SrTa4O11 (P6322), Mo substituting for Ta (site 2 of 2), 1 in 8 by BLYP (remark: doubtful: it includes the strain energy of another functional's geometry) => substitutional energy 3.88 eV
NbWCo6 (P-6m2, #187), Fe_Co center (site 1 of 2), 1 of 18 replaced by r²SCAN => electronic density of states near the Fermi level (within about 0.4 eV) 0.831 states/eV per atom
1T'-TaTe2 (C2/m), La substituting for Ta (site 2 of 2), 11.1% La by r2SCAN+D3(BJ) => doped-site bond distance d_avg, averaged over the 6 nearest neighbours 3.040 angstrom
MgFePO5 (P1, #1) by r2SCANh => computed max. energy gap near E_F 2.801 eV, computed occupied-unoccupied gap 2.801 eV, largest single-site spin moment (m_max) 4.010 μ_B